Calculated properties

formula; symmetry; theory; formation energy [eV/atom]
Zr6Pt2P; P-62m; r2SCAN; -0.89
NNb3Ni; Cmcm; r2SCAN; -0.67
Hf8N5; P-4m2; r2SCAN; -1.48
CaCl8Cs3Tl3; R-3m; r2SCAN+rVV10; -1.95